Computed values

r²SCAN+rVV10 run on LiIn3Cl4 (Pmn21) finished: volume = 26 Å³ per atom
r²SCAN + spin-orbit coupling run on F12Sb2Zn (P-1, #2) finished: valence spin splitting = 0.00 meV, valence spin splitting coefficient α = 0.00 eV Å, conduction spin splitting = 0.00 meV, conduction spin splitting coefficient α = 0.00 eV Å
r²SCAN+rVV10 run on Bi3MnSe6 (R3, #146) finished: net magnetic moment = 0.4 μB per atom
hybrid DFT (HSE06) run on O6PaRbW (Imma, #74) finished: calculated least direct gap = 3.37 eV, calculated band gap with spin-orbit coupling = 3.11 eV, calculated least direct gap with spin-orbit coupling = 3.11 eV
r²SCAN+U+rVV10 run on Br16Ti7 (P21/c, #14) finished: bulk modulus = 20 GPa
DFT (r2SCAN) run on BaMgInGe2 (I-4m2) finished: states at the Fermi level per eV per atom of its element (Ba 5d) = 0.34, states at the Fermi level per eV per atom of its element (In 5s) = 0.071, states at the Fermi level per eV per atom of its element (In 5p) = 0.22, states at the Fermi level per eV per atom of its element (Ge 4s) = 0.071, states at the Fermi level per eV per atom of its element (Ge 4p) = 0.41
DFT (r2SCAN) run on Ga3GeNi4Sr2 (P-4m2, #115) finished: interband ε2 (3 eV) = 6.9, interband ε2 (5 eV) = 5.2
r²SCAN+rVV10 run on GeP2Sr2 (P21/c, #14) finished: elastic constant (C44) = 29.2 GPa, elastic constant (C55) = 28.3 GPa, elastic constant (C66) = 34.8 GPa, elastic constant (C15) = 6.9 GPa, elastic constant (C25) = -11.2 GPa, elastic constant (C35) = 10.5 GPa